First-principles data

compound, symmetry, theory, remark, formation enthalpy [eV atom⁻¹]
Y₅ScN₆, No. 12, PET-MAD-S 1.6 (machine-learned potential), -, -2.01
La₂NiSb, No. 38, r2SCAN+rVV10, -, -0.75
ZrRuRh2B, P4/mmm, PBEsol, -, -0.65
LiRuO₃, No. 11, TPSS, doubtful: it includes the strain energy of another functional's geometry, -1.24
MgNi₂Al, No. 194, rev-vdW-DF2, -, -0.36
Sn₂Bi₂S₅, No. 8, N12, -, -0.32
NbCo2Pt, Fm-3m, SevenNet-0 (machine-learned potential), -, -0.24
Mn₃Pb, No. 194, r2SCAN+rVV10, -, 0.11
LaNiSi, No. 109, OFR2, -, -0.75
In₂SnS, No. 122, BEEF-vdW, -, -0.22
Ba3ZrSn2O9, P-3m1, optB88-vdW, doubtful: it includes the strain energy of another functional's geometry, -2.91
Na2ZnSnS4, I-42m, vdW-DF3-opt2, -, -0.88
In₂AlAsSb₂, No. 119, LDA, -, -0.15
Ba₂Cd₂Au₄LiZn, No. 21, r2SCAN+SOC, -, -0.57
LaScZn2, P4/mmm, HSE06, -, -0.33
MoVTe₄, No. 187, HSE06, doubtful: it includes the strain energy of another functional's geometry, -0.39
LiTiCu₄, No. 216, LDA, doubtful: it includes the strain energy of another functional's geometry, 0.00
Mn₂CoB₂, No. 65, optB88-vdW, doubtful: it includes the strain energy of another functional's geometry, -0.29
K2Ba2AsP, P-4m2, r2SCAN, -, -0.93
Cs₃RbTeHI, No. 107, PBEsol, -, -0.96
Y₂Se₃, No. 12, PET-OMAD-S (machine-learned potential), -, -1.91
In₅GaP₄As₂, No. 156, r2SCAN+rVV10, -, -0.35
ScPt₂Zn, No. 123, optB88-vdW, -, -1.00
HfSn2O6, P-31m, RPA@r2SCAN, -, -2.45